Zn-doped GaAs (10^17.65 cm⁻³) grown at 800 °C with an anion share of 1 / our DFT code (r2SCAN) / log10 of the holes per cm³: 17.58 / acceptor level: 0.0222 eV / log10 of the solubility per cm³: 20.22 / supersaturation: -1.05 eV
4H-Al$_{3}$InN$_{4}$ (thickness 20 µm, doping 4e15 cm⁻³) / DFT-PBEsol / energy above the binaries: 97.3 meV per atom
Mn3Ni4Sb3 (P3m1) / DFT-r2SCAN / largest atomic moment: 3.98 μB / magnetisation: 0.93 T / size of the spin polarisation at Fermi level: 21 % / lead of parallel spins over the best other order: 69 meV per magnetic atom
InAs doped to 10^19.5 cm⁻³ with zinc, grown at 750 °C in 10^−1 bar of hydrogen with the anion chemical potential a fraction 0.6 of the way from the anion-poor to the anion-rich limit, and subsequently annealed at 400 °C / VASP (PBEsol) / log10 of the holes per cm³: 19.50 / log10 of the compensating charge per cm³: 15.48 / log10 of the solubility per cm³: 20.81 / supersaturation: -0.493 eV
Si–Si dimer with HO– on the left atom and –NH$_{2}$ on the right under −1% applied strain / VASP (PBE, initial state) / N 1s shift: 0.03 eV / Si 2p shift of the left atom: 0.63 eV / Si 2p shift of the right atom: 0.29 eV
tetragonal In$_{2}$MgSe$_{4}$ (100) (I$\bar{4}$, no. 82) / r2SCAN+rVV10 / semilocal ionisation energy: 6.86 eV / semilocal electron affinity: 4.96 eV
tetragonal ScBa$_{2}$O$_{3}$I (001) (P4/nmm, no. 129) / HSE06, with the vacuum from r2SCAN+rVV10 / ionisation energy by HSE06 at the most stable face: 7.15 eV / electron affinity by HSE06: 2.82 eV
tetragonal C₂RuU₂ (I4/mmm) / DFT-r2SCAN / formation energy: -0.33 eV/atom
rhombohedral KAsF$_{6}$ (R$\bar{3}$, no. 148) / DFT-HSE06 / calculated least direct gap: 8.15 eV
LuPtP (P-6m2) / DFT-r2SCAN / calculated band gap: 0.00 eV
trigonal LuNaO$_{2}$ (P$\bar{3}$m1, no. 164) / DFT-PBEsol / formation energy: -2.74 eV/atom
monoclinic TaCoS$_{4}$ (P2$_{1}$/m, no. 11) / r2SCAN+rVV10 / calculated least direct gap: 0.35 eV